Crystal; Space group; Functional; Result
ScTi5N6; No. 12; GFN1-xTB (tight binding); V/N 9.3 Å³ per atom
AsS2; No. 12; optPBE-vdW; directionally averaged hole effective mass (harmonic mean) 0.448 m₀